BuNH2 adsorbed on amorphous Si3N4 with 4.3 NH2 and 4.3 NH per nm², undissociated, 0.86 molecules/nm²; ωB97M-V//r2SCAN+rVV10 (remark: not checked against measurements; one small patch, and a learned potential made the glass; the surface is metastable, as it has a lower form; a bond of the surface opens); adsorption energy (negative if bound) -0.91 eV
reaction SiN(C(CH3)(NCH(CH3)2))(CH(CH3)2)* → iPr-amd* + Si* on Cu(111), iPr-amd: N,N'-diisopropylacetamidinate; harmonic transition-state theory on r2SCAN+rVV10//rev-vdW-DF2 (remark: the same calculation in rev-vdW-DF2 missed its lab check on barriers); log10 of the forward rate constant in s⁻¹ (200 °C) 3.8; log10 of the forward rate constant in s⁻¹ (300 °C) 5.3; log10 of the forward rate constant in s⁻¹ (400 °C) 6.4; log10 of the backward rate constant in s⁻¹ (300 °C, per site at unit coverages) 10.4
a-SiO2 with an OH site density of 4.1 sites/nm², reaction [C7H17NO2Si]H* + Ru(EtCp)2 → [C7H17NO2Si]Ru(EtCp)* + EtCpH (Ru(EtCp)2 = bis(ethylcyclopentadienyl)ruthenium) at a full inhibitor layer of (3-aminopropyl)triethoxysilane (bound by APTES + H* → SiC7H18NO2* + C2H6O; 1.4 per nm²), 1.45 nm² periodic slab model; HSE06-D3(BJ)//r2SCAN+rVV10 (remark: not checked against measurements; one patch of a glass that a learned potential made; the slab has a lower form); reaction energy (from the separated reactants to the adsorbed products) 1.57 eV
a-InGaZnO4 at a low density of 5.53 g/cm³, Zn atom (bonded to 4 O; 3.83 Å from the defect) at an O vacancy (charge 0; the missing O was bonded to 3 In; nearest metals In at 1.8 Å, In at 2.3 Å, In at 2.3 Å, Ga at 3.6 Å and Zn at 3.6 Å); HSE06 on r2SCAN geometries (remark: such values missed their lab check; a learned potential made the glass); quadrupole coupling C_Q of ⁶⁷Zn 28.1 MHz
the reaction SiF3I* → SiF2I* + F* on Si/Ti-terminated C54-TiSi2(131) (axes a < b < c); r2SCAN+rVV10//rev-vdW-DF2 (remark: the same calculation in rev-vdW-DF2 missed its lab check; DFT didn't follow the whole path); activation barrier from the adsorbed reactant 0.44 eV; energy of the transition state relative to the gas-phase reactant -0.51 eV
a free-standing (001) film of 7 cation layers cut from brookite (Pbca) TiO2, indexed on a 9.2 × 5.4 × 5.1 Å cell, bare; r2SCAN+rVV10 (remark: not checked against measurements); mean bond length in cation layer 1 (counted from the surface, mean of both faces) 1.836 Å; mean bond length in cation layer 2 (counted from the surface, mean of both faces) 1.915 Å; mean bond length in cation layer 3 (counted from the surface, mean of both faces) 1.942 Å; mean bond length in cation layer 4 (counted from the surface, mean of both faces) 1.942 Å
TaP (tantalum monophosphide) (I4_1md, tetragonal), freestanding NW (wire axis ∥ [100], D = 1.2 nm), 24 atoms per unit cell, composition Ta12P12; PBEsol on rescaled r2SCAN geometries (remark: not checked against measurements); excess energy over the bulk crystal (0 K) 0.914 eV/atom; excess energy per nominal surface area (0 K) 2.83 J/m²
the reaction Ta(HI)NI2* → TaNI2* + HI* on N-terminated ε-TaN(10-11); rev-vdW-DF2 (remark: the saddle is mainly another motion than the bond's breaking; further bonds break past the saddle); Ta-I distance in the transition state (breaking bond) 3.23 Å; magnitude of the transition state's imaginary frequency (rigid slab) 32 cm-1; net Bader charge on the adsorbate in the transition state -0.69 e; zero-point correction to the forward barrier -0.01 eV
AlH3F* → AlH2F* + H* on W(110); optB88-vdW//rev-vdW-DF2 (remark: the same calculation in rev-vdW-DF2 missed its lab check); activation barrier from the adsorbed reactant 0.07 eV
gaseous GeEtCl3, name: trichloro(ethyl)germane; ωB97X-D3(BJ); zero-point energy 1.926 eV
Ge(100)-(2×1):OH,H with one OH and one H per dimer and the OH groups aligned along one side of the row, reaction O-H* + Hf(NEtMe)4 → O-Hf(NEtMe)3* + HNEtMe (first ligand exchange), 1.28 nm² simulation cell; r2SCAN+rVV10; zero-point correction to the reaction energy (from the separated reactants to the separated products) 0.06 eV
amorphous 2:2:1 indium-gallium-zinc oxide, O atom (bonded to 4 In and 1 Ga at 1.93 to 2.49 Å), melt-quench model no. 2, without defects; HSE06 on r2SCAN geometries (remark: such values missed their lab check; a learned potential made the glass); quadrupole coupling C_Q of ¹⁷O 1.78 MHz
the gas-phase dissociation TaCpCl4 → TaCpCl3 + Cl; B2GP-PLYP-D3(BJ)//ωB97X-D3(BJ) (remark: not checked against measurements); bond dissociation energy at 0 K 3.45 eV
amorphous Ga-Zn oxide (Ga:Zn = 5:1), O atom (neighbours Ga at 1.84 Å (which has 3 O), Ga at 1.87 Å (4 O), Zn at 2.20 Å (5 O), Zn at 2.23 Å (5 O); 2.95 Å from the defect) at an O vacancy (charge +1; the missing O was bonded to 3 Ga; nearest metals Ga at 1.7 Å, Ga at 1.9 Å, Ga at 2.1 Å, Ga at 2.8 Å and Zn at 3.1 Å); LAK on r2SCAN geometries (remark: a learned potential made the glass; this form is never the stable one in HSE06); net s spin on the atom (in its PAW sphere) 0.004 electrons; net p spin on the atom (in its PAW sphere) 0.058 electrons
Al(CH3)2Cl/Nb(110) (clean surface), undissociated, 0.81 molecules/nm²; vdW-DF2 (remark: at best metastable, as a reacted form is lower in r2SCAN+rVV10); shortest bond from adsorbate Cl to surface Nb 2.58 Å
clean m-HfO2(-111), surface Hf atom (bonded to 6 O, and to N of the adsorbate; 1.4 Å below the adsorbate-free surface's top heavy atom; one of 2 alike) beside intact adsorbed N2H4, 0.76 nm⁻² coverage; PBEsol ΔSCF on r2SCAN+rVV10 geometries (remark: its lab check passed, but had no case like this; its calibration, in a metal, may not carry over; less sure for a transition metal in a compound); core-level Hf 4f7/2 binding energy (from the vacuum level of the adsorbate-free surface, calibrated to one measured line) 21.31 eV
one Ir atom on free-standing pristine monolayer 1H-MoS2, at 2% biaxial tension; rev-vdW-DF2 on r2SCAN+rVV10 geometries (remark: the same calculation in r2SCAN+rVV10 missed its lab check); binding energy (at its deepest site, against the free atom, positive if bound) 3.56 eV; energy relative to the free atom (at the transition state for passing through) -1.55 eV
amorphous Ga-Zn oxide (Ga:Zn = 1:2), O atom (bonded to 1 Ga and 2 Zn; 2.95 Å from the defect) at interstitial H (charge -1; as H on metal; nearest metals Ga at 1.6 Å, Zn at 1.8 Å, Zn at 2.8 Å, Ga at 2.9 Å and Ga at 2.9 Å); LAK on r2SCAN geometries (remark: such values missed their lab check; a learned potential made the glass; usually not the lowest form at this charge; the sign means little, as η is near 1); quadrupole coupling C_Q of ¹⁷O -3.89 MHz
TiAl3 (titanium trialuminide) (I4/mmm, tetragonal), neutral aluminum vacancy; RPBE on r2SCAN geometries (remark: not checked against measurements); formation energy (against bulk Al) 2.28 eV
polar orthorhombic (Pca21) Hf0.5Zr0.5O2 with Si on 3.12% of the cation sites, unstressed, one Zr16Hf15SiO64 SQS, uniform polarization inversion, polar → tetragonal → reversed polar; DFT (LDA) (remark: not checked against measurements); switching barrier 31.3 meV per formula unit; energy of the reversed state relative to the start, with the dopants left in place 0.2 meV per formula unit; spontaneous polarization (half the charge switched along c) 53.0 μC/cm²
BH2* → BH* + H* on Ru(0001); harmonic transition-state theory on RPBE//rev-vdW-DF2; log10 of the forward rate constant in s⁻¹ (200 °C) 12.9; log10 of the forward rate constant in s⁻¹ (300 °C) 13.1; log10 of the forward rate constant in s⁻¹ (400 °C) 13.1; log10 of the backward rate constant in s⁻¹ (300 °C, per site at unit coverages) 11.7
Ti5Si3 (pentatitanium trisilicide) (P6_3/mcm, hexagonal), chlorine interstitial; r2SCAN + defect scattering theory (remark: not checked against measurements; only the initial slope, as a whole at.% may add far less); residual resistivity in the dilute limit (averaged over directions) 25.9 μΩ cm per at.%; residual resistivity in the dilute limit (along a) 34.1 μΩ cm per at.%; residual resistivity in the dilute limit (along c) 9.44 μΩ cm per at.%
interstitial In in OH-containing a-SiO2 at one OH group per six Si, ensemble mean over amorphous models, lowest-energy site in each; HSE06 on r2SCAN geometries (remark: not checked against measurements; the glass is a bond-switching model); transition level above valence band (+3/+1) 1.11 eV; transition level above valence band (+1/0) 6.13 eV
zinc-blende GaAs (F-43m), vacancy of As, charge +2, spin 1/2, about C3v symmetry, nucleus: As with 4 Ga at 2.45 to 2.46 Å, 6.03 Å from the atom with the most spin, mean of 6 alike; PBEsol on HSE06 geometries (remark: this charge is never the stable one; the sign means little, as η is near 1); quadrupole coupling eQVzz/h of ⁷⁵As 8.83 MHz